Calculated properties

B3LYP-D4/C-PCM with no outer waters run on [Pd(C2H6NO)(H2O)2]⁺(aq), square planar, singlet, ligand bound by 1 alcohol O and 1 amine N; ligand, in any protonation state: ethanolamine finished: max. harmonic vib. freq. = 3801 1/cm
r2SCAN run on interstitial F in amorphous In-Ga-Zn oxide (In:Ga:Zn = 3:1:2), charge -1, as a fluoride ion, with F bonded to In at 2.27 Å, In at 2.28 Å, In at 2.44 Å (remark: a learned potential made the glass) finished: highest harmonic vibrational frequency of the defect atoms (host fixed) = 309 1/cm, AIM charge q(F) of that atom = -0.81 e
r2SCAN run on B interstitial segregant at the (103)[010] symmetrical tilt grain boundary in C11b-type WSi2, 1.00 nm² per solute atom (remark: not checked against measurements) finished: E_seg^FS (interstitial in bulk WSi2 → lowest-energy site on either fracture surface, negative = bound) = -3.18 eV
r²SCAN on HSE06 geometries run on monoclinic HfO2 in P2_1/c, no. 14, W_Hf–Ca_Hf complex, charge -1, spin 1/2, about C1 symmetry, nucleus: O with 1 W at 1.91 Å, 1 Hf at 2.03 Å and 1 Ca at 2.22 Å, 1.91 Å from the atom with the most spin (remark: in a test radical the isotropic part was over 25% off the all-electron value) finished: ¹⁷O A_iso = -0.24 MHz, A_dip(¹⁷O) (A∥ = A_iso + 2A_dip) = -4.03 MHz
r2SCAN run on Cl_i in low-density a-InGaZnO4 (ρ = 4.75 g/cm³), charge -1, as a chloride ion, with Cl bonded to Zn at 2.31 Å, Zn at 2.41 Å (remark: a learned potential made the glass) finished: highest harmonic vibrational frequency of the defect atoms (host fixed) = 241 1/cm, AIM charge q(Cl) of that atom = -0.66 e
r²SCAN on r²SCAN+rVV10 geometries run on vitreous La2Si2O7, one H2 molecule, at one cell's bottleneck, in a ring of 3 La, 2 Si and 5 O atoms, centred 1.97 Å from the nearest atom of the undisturbed glass, closest contact H to O 1.99 Å (remark: not checked against measurements; a learned potential made the glass; bonds of the glass change; the barrier is only a lower bound for its path; a lower path may be missing) finished: energy barrier for permeation from the gas phase to the highest saddle point on the most favourable path through the glass = 0.97 eV, activation energy for diffusion, from the most stable site to the top of the easiest path through the glass = 1.10 eV
RPBE on r²SCAN geometries run on Ti3SiC2 in P6_3/mmc, no. 194, Mn diffusion via vacancies, substitutional on the Si site, paired with V_Si (remark: the same calculation in r2SCAN missed its lab check; diffusion in real samples may be far faster) finished: equilibrium-vacancy diffusion activation energy with μ_Si set to bulk Si = 2.74 eV
transition-state theory on HSE06-D3(BJ)//r²SCAN+rVV10 run on hydroxylated α-Al2O3(0001), with 15.3 bridging OH per nm², reaction O-H* + Al(iBu)3 → O-Al(iBu)2* + isobutane (first ligand exchange), 1.37 nm² cell (remark: r2SCAN+rVV10 missed its lab check on barriers) finished: log10 of the first-order rate constant in s⁻¹ for barrier crossing from the adsorbed state at 100 °C = 2.8, log10 of the first-order rate constant in s⁻¹ for barrier crossing from the adsorbed state at 200 °C = 5.0, log10 of the first-order rate constant in s⁻¹ for barrier crossing from the adsorbed state at 300 °C = 6.4, log10 of the first-order rate constant in s⁻¹ for barrier crossing from the adsorbed state at 400 °C = 7.4
r2SCAN run on CoSi2 in Fm-3m, no. 225, P at a vacancy trap on the Co sublattice, P neighboring 8 Si, incl. Co vacancy formation, μ_P from PH3 with H2 as product, μ_Co from pure Co (remark: not checked against measurements) finished: E_sol (no ZPE) = 1.45 eV, solution energy E_sol including zero-point energy = 1.26 eV
PBEsol run on layered hexagonal (held flat) Al0.75Sc0.25N with Hf on 6.25% of the cation sites and compensating vacancies on 2.08% of the cation sites, clamped to the wurtzite phase's (0001) plane at -2% biaxial strain, one quasi-random Al32Sc12Hf3N48 cell (remark: the same calculation in HSE06 missed its lab check) finished: theoretical band gap (counting any defect levels) = 1.58 eV
PBEsol ΔSCF on r²SCAN+rVV10 geometries run on clean Ge(100)-p(2×2) with buckled dimers, C atom (in CH3Al; bonded to 3 H and Al) of the adsorbed product of the step AlMe2* → AlMe* + Me* (earlier: AlMe3 monomer dissociates at its bond to Me), surface coverage 0.78 nm⁻² (remark: not checked against measurements; the product may have lower forms) finished: shift in C 1s binding energy from that of C bonded to 3 H and Al in gaseous trimethylaluminum (TMA) = -1.29 eV
ωB97M-V/SMD//B3LYP-D4 run on the aqueous oxidation of the Si-Si bond of Si(OH)3-SiH2PH2 (a cluster model of phosphorus-doped silicon) by HO2⁻, 3 further explicit waters, etchant at 1 mol/L, multistep oxidation (remark: this method missed its lab check; the change with temperature is unreliable) finished: ΔG‡(80 °C, largest rise from reactants or any earlier minimum) = 44.1 kJ mol⁻¹, per-bond log10 TST rate (rate in s⁻¹) for 1 M etchant at T = 80 °C = 6.3
optB88-vdW//rev-vdW-DF2 run on SiHI2 on N(CH3)2-precovered (4.0 nm⁻²) Si-terminated tetragonal MoSi2(112), 1.24 nm² surface supercell (remark: the same calculation in rev-vdW-DF2 missed its lab check on clean surfaces; the surface itself rearranges; an adsorbed state may be short-lived) finished: adsorption energy relative to that on the clean surface (positive = destabilized) = 1.14 eV
rev-vdW-DF2 run on Ir(acac)(CO)2 adsorbed on Ir(211) precovered with 1.6 acac per nm², 1.82 nm² cell, acac: acetylacetonate (remark: this method missed its lab check on clean surfaces; the layer rearranges into a higher form than its reference, and a lower one may exist; the layer has a lower arrangement that the search missed; the search may have missed a lower arrangement of the layer) finished: ΔE_ads (negative for stable adsorption) = -3.42 eV, adsorption energy relative to that on the clean surface (positive = destabilized) = 0.94 eV
r2SCAN run on Ge-Ge + 2F complex at a regular bond near the nitrided GeO2/Ge(001) interface, 1.1 Å on the germanium side of interface no. 2 (remark: one site in one model; includes a wider rearrangement of the stack; not checked against measurements) finished: −ΔE for the capture of 2 free F atoms, with q = +2 before and after capture = 8.06 eV
RPBE//rev-vdW-DF2 run on Rh(100) slab with a CH3 adsorbate layer, 1.16 nm² surface supercell (remark: a forced packing, past saturation) finished: integral adsorption energy per adsorbate at 11.2 nm⁻² (negative if bound) = -0.88 eV
PBEsol ΔSCF on r²SCAN geometries run on hafnon (HfSiO4), V_O–N_O complex, charge +3, atom: O with 1 N at 1.57 Å, 1 Si at 1.72 Å and 1 Hf at 2.16 Å, 1.6 Å from the defect (remark: such values missed their lab check) finished: E_B(O 1s) − E_B(O 1s, perfect crystal) = 2.90 eV
r²SCAN with semicore states run on amorphous mixed oxide of indium, gallium and zinc in the atomic proportions 3:2:1, O atom (bonded to 3 In at 2.06 to 2.14 Å), pristine, quenched model 5 (remark: such values missed their lab check; a learned potential made the glass; the sign means little, as η is near 1) finished: ¹⁷O NMR quadrupolar coupling parameter C_Q = -3.65 MHz
r2SCAN run on hexagonal La2O3 in P-3m1, C on O's site, net spin 1 μB at charge -1 and 0 μB at charge -2 (remark: such energies were too low in their lab check) finished: vertical PL energy, conduction band electron captured by the defect at q = -1 = 0.60 eV, E_abs for electron photoemission to the conduction band from q = -2 (vertical) = 1.95 eV
PBEsol on HSE06 geometries run on beta-Ga2O3 in C2/m, no. 12, Fe_Ga–F_O complex, q = +1, S = 5/2, O site (3 Ga neighbors, d_avg = 1.91 Å) and Ga site (6 O neighbors, d_avg = 2.00 Å), point group ~C1 finished: total net spin on fluorine atoms = 0.05 electrons, total net spin on iron atoms = 4.05 electrons, total net spin on gallium atoms = 0.06 electrons, total net spin on oxygen atoms = 0.84 electrons
ωB97M-V//ωB97X-D3(BJ) run on gas-phase addition Nb((CH3)3CN)(N(CH3)2)3 + SiH2Cl2 → Nb(SiH2ClNC(CH3)3)(N(CH3)2)3Cl (remark: not checked against measurements) finished: ΔH of reaction at 298 K = -85.9 kJ mol⁻¹, reaction Gibbs energy Δ_rG at 100 °C and 1 bar = -9.1 kJ mol⁻¹, reaction Gibbs energy Δ_rG at 200 °C and 1 bar = 10.9 kJ mol⁻¹, reaction Gibbs energy Δ_rG at 300 °C and 1 bar = 30.6 kJ mol⁻¹, reaction Gibbs energy Δ_rG at 400 °C and 1 bar = 50.1 kJ mol⁻¹
LC-ωPBE-D3(BJ)/SMD//B3LYP-D4 run on Si–Si bond scission by OH⁻ in water for the silicon model cluster Si(OH)3–SiH(SiH3)2, microsolvated by 3 extra waters, 1 mol/L etchant, associative route (remark: this method missed its lab check) finished: G(reactant complex) − G(separated reactants) at 25 °C = -10.3 kJ mol⁻¹, first transition-state free energy with respect to infinitely separated reactants (silicon–oxygen bond formation and hydrogen transfer, 25 °C) = 42.5 kJ mol⁻¹, Gibbs free energy of the first intermediate (adduct) relative to the separated reactants at 25 °C = 16.4 kJ mol⁻¹, ΔG of the second intermediate vs. separated reactants (bond broken, new group bound to the center, 25 °C) = -18.6 kJ mol⁻¹, TS3 free energy referenced to the free reactants (H transfer, 25 °C) = -11.3 kJ mol⁻¹, ΔG_PC relative to isolated reactants (T = 25 °C) = -94.7 kJ mol⁻¹
LDA run on planar-constrained hexagonal h-AlN with 12.5% of the cations replaced by Li and 12.5% by V, σ = 0, single SQS configuration, Al36Li6V6N48 (remark: the same calculation in HSE06 missed its lab check; a structure has almost no gap, so the k-mesh may be too coarse) finished: theoretical band gap (counting any defect levels) = 0.07 eV
optB88-vdW//rev-vdW-DF2 run on the reaction Si3H8* → SiH3SiH2* + SiH3* on Si-terminated TaSi2(10-12) precovered with 11.8 Si per nm², 1.53 nm² cell (remark: the same calculation in rev-vdW-DF2 missed its lab check on clean surfaces' barriers; it binds differently on the clean surface; the clean surface's value is doubtful) finished: difference in gas-referenced transition-state energy between the covered and clean surfaces (covered − clean) = 1.25 eV